Computed values

A F_i center in NiPdSi2 in P21/m was studied in DFT (r2SCAN), where its volume that one added F atom takes up equals 14.9 Å³ and its change of the cell's net moment with one F atom added equals 0.00 μB.

Within DFT (r2SCAN), interstitial F in η-Ta2N3 in Pnma (remark: with one N atom pushed out of its site) is found to have a volume that one added F atom takes up of 15.9 Å³.

Interstitial F in Ni2VGa in Fm-3m was studied in DFT (r2SCAN), where its volume that one added F atom takes up equals 20.6 Å³ and its change of the cell's net moment with one F atom added equals 3.33 μB.

Within DFT (r2SCAN), a F_i center in LaIrO3 in Pnma is found to have a volume that one added F atom takes up of 2.9 Å³ and a change of the cell's net moment with one F atom added of 0.00 μB.

Within r2SCAN+rVV10, a F_i center in MgHg2Se3 in Imm2 is found to have a volume that one added F atom takes up of -1.5 Å³ and a change of the cell's net moment with one F atom added of 0.00 μB.

Within DFT (r2SCAN), a F_i center in La2AgIn8 in P4/mmm is found to have a volume that one added F atom takes up of 22.9 Å³ and a change of the cell's net moment with one F atom added of 0.00 μB.

Interstitial F in PbO2 in Pnma was studied in DFT (r2SCAN) (remark: with one O atom pushed out of its site), where its volume that one added F atom takes up equals 17.0 Å³.

A F_i center in Fe6CoSi in P4/mmm was studied in DFT (r2SCAN), where its volume that one added F atom takes up equals 17.2 Å³ and its change of the cell's net moment with one F atom added equals 2 μB.

Within DFT (r2SCAN), a F_i center in HfTi3N4 in Pm-3m is found to have a volume that one added F atom takes up of 14.7 Å³ and a change of the cell's net moment with one F atom added of 0.00 μB.

A F_i center in γ-dicalcium silicate was studied in DFT (r2SCAN), where its volume that one added F atom takes up equals 8.1 Å³ and its change of the cell's net moment with one F atom added equals 0.92 μB.

Within DFT (r2SCAN), a F_i center in HgCd2O3 in R-3m is found to have a volume that one added F atom takes up of 4.0 Å³ and a change of the cell's net moment with one F atom added of 0.00 μB.

Interstitial F in Ta3SiC2 in P63/mmc was studied in DFT (r2SCAN), where its volume that one added F atom takes up equals 10.2 Å³ and its change of the cell's net moment with one F atom added equals 0.00 μB.

Within DFT (r2SCAN), interstitial F in InIr2O6 in P21/m is found to have a volume that one added F atom takes up of 6.5 Å³ and a change of the cell's net moment with one F atom added of 0.62 μB.

A F_i center in CeMn2Ge4O12 in P4/nbm was studied in r2SCAN+U, where its volume that one added F atom takes up equals -5.0 Å³ and its change of the cell's net moment with one F atom added equals 0.00 μB.

A F_i center in YSi3 in I4/mmm was studied in DFT (r2SCAN), where its volume that one added F atom takes up equals 14.7 Å³ and its change of the cell's net moment with one F atom added equals 0.00 μB.

A F_i center in Fe2CoSn3 in Cmmm was studied in DFT (r2SCAN), where its volume that one added F atom takes up equals 2.7 Å³ and its change of the cell's net moment with one F atom added equals -0.61 μB.

Within DFT (r2SCAN), a F_i center in Fe2Co3 in I4/mmm is found to have a volume that one added F atom takes up of 14.0 Å³ and a change of the cell's net moment with one F atom added of 0.68 μB.

Within DFT (r2SCAN), a F_i center in CaGd4O7 in P-1 is found to have a volume that one added F atom takes up of 0.8 Å³ and a change of the cell's net moment with one F atom added of -0.88 μB.

Within DFT (r2SCAN), interstitial F in HfZr2N4 in Cmcm is found to have a volume that one added F atom takes up of 13.5 Å³ and a change of the cell's net moment with one F atom added of 0.00 μB.

A F_i center in Ca2Nd2FeNb3O14 in P2/c was studied in r2SCAN+U (remark: with one O atom pushed out of its site), where its volume that one added F atom takes up equals -4.9 Å³.

Within r2SCAN+rVV10, a F_i center in MgCd3Te4 in Amm2 is found to have a volume that one added F atom takes up of -3.2 Å³ and a change of the cell's net moment with one F atom added of 0.00 μB.

Within r2SCAN+rVV10, interstitial F in Zn2TeSe in R3m is found to have a volume that one added F atom takes up of 1.1 Å³ and a change of the cell's net moment with one F atom added of 0.00 μB.

Within DFT (r2SCAN), a F_i center in MnFe7 in I4/mmm is found to have a volume that one added F atom takes up of 14.1 Å³ and a change of the cell's net moment with one F atom added of 1.71 μB.

Interstitial F in PtB in R-3m was studied in DFT (r2SCAN), where its volume that one added F atom takes up equals 20.2 Å³ and its change of the cell's net moment with one F atom added equals 0.00 μB.

Within r2SCAN+rVV10, a F_i center in Mg4Te3S in Pmm2 is found to have a volume that one added F atom takes up of -1.6 Å³ and a change of the cell's net moment with one F atom added of 0.00 μB.

Within r2SCAN+rVV10, a F_i center in Ge2SbTe4 in C2/m is found to have a volume that one added F atom takes up of 41.1 Å³ and a change of the cell's net moment with one F atom added of 0.00 μB.

Interstitial F in V5Si3 in I4/mcm was studied in DFT (r2SCAN), where its volume that one added F atom takes up equals 11.8 Å³ and its change of the cell's net moment with one F atom added equals 0.00 μB.

A F_i center in hexagonal cadmium telluride was studied in r2SCAN+rVV10, where its volume that one added F atom takes up equals -2.0 Å³ and its change of the cell's net moment with one F atom added equals 0.00 μB.